formula, space group, case, functional, remark, result
Hf2ReZn(110) slab, #225, 4.6 Å thick, PBEsol, -, average nearest-neighbor distance ⟨dNN⟩ 2.657 Å; slab thickness between the outermost nuclei 2.409 Å; shortest interatomic distance 2.614 Å
WSeTe, P63mc, -, SevenNet-l3i5 (machine-learned potential), doubtful: it includes the strain energy of another functional's geometry, formation enthalpy -0.30 eV per atom